Simulation summary

Zn on Ru(0001) in pseudomorphic registry was studied in r2SCAN+rVV10, where its biaxial misfit strain (positive if stretched) (against its own hcp (0001)) equals 3.9 % and its biaxial misfit strain (positive if stretched) (against fcc (111) at the same volume per atom) equals -0.8 %. the gas-phase dissociative ionization e⁻ + SiCpMe3 → SiCpMe2⁺ + CH3 + 2 e⁻ was studied in B2GP-PLYP-D3(BJ)//ωB97X-D3(BJ) (remark: not checked against measurements), where its thermochemical threshold energy at 0 K equals 9.31 eV. SiF2I surface species on a Mo3Si(110) slab with silicon termination was studied in RPBE//rev-vdW-DF2 (remark: the same calculation in rev-vdW-DF2 missed its lab check), where its formation energy (against HF(g), SiH4(g), HI(g) and H2(g)) equals -3.59 eV. Within HSE06 on r2SCAN+rVV10 geometries, AlN in the zinc blende structure with compensating vacancy concentrations of 4.17% on the cation sublattice and 4.17% on the nitrogen sublattice (stress-free, Al46N46 cell) (remark: not checked against measurements) is found to have a highest filled level relative to the wurtzite phase's (aligned at the anions) of 0.52 eV and a lowest empty level relative to the wurtzite phase's (aligned at the anions) of -0.65 eV. an O vacancy near the interface of amorphous HfO2 on amorphous In2O3 (0.3 Å into the amorphous In2O3 from interface 2, total charge 0, reaction: the O vacancy + H2 → 2 H on its cations) was studied in HISS (remark: one path at one site in one model; not checked against measurements), where its energy of the transition state relative to the neutral site alone and H2 in the gas equals 1.15 eV and its energy of the final state relative to the neutral site alone and H2 in the gas equals -0.01 eV. Within harmonic transition-state theory on rev-vdW-DF2, the reaction Mo((CH3)3CN)(N(CH3)2)2* → Mo(N(CH3)2)2* + (CH3)3CN* on Mo(111) (remark: this method missed its lab check on barriers; a lower minimum than the products' lies just after the saddle) is found to have a log10 of the backward rate constant in s⁻¹ (300 °C, per site at unit coverages) of 6.4. The point defect Y_Al in alpha-alumina (charge +1, spin 1/2, about C1 symmetry, nucleus: Al with 5 O at 1.79 to 2.00 Å, 2.34 Å from the atom with the most spin) was studied in HSE06, where its net spin on the atom (in its Voronoi cell) equals -0.004 electrons, its net s spin on the atom (in its PAW sphere) equals -0.002 electrons and its net p spin on the atom (in its PAW sphere) equals -0.003 electrons. Within rev-vdW-DF2//r2SCAN+rVV10, the etch step (*O)2SiF2 + HF(g) + NH3(g) → (*O)SiF3 + *OH + NH3(g) (HF breaking the Si-O back bond, with NH3 as the proton's relay) on amorphous SiO2 slab carrying 4.1 F atoms per nm² of surface (at the Si that starts bonded to F at 1.56, F at 1.58, O at 1.60 and O at 1.61 Å, whose 1.61 Å bond breaks, 1.45 nm² cell) (remark: not checked against measurements; a lower adsorbed state, with the proton already passed, may exist; one patch of a glass that a learned potential made; one site of one small amorphous model; the surface is metastable, as it has a lower form) is found to have a co-adsorption energy of both molecules before reaction (negative if bound) of -1.27 eV.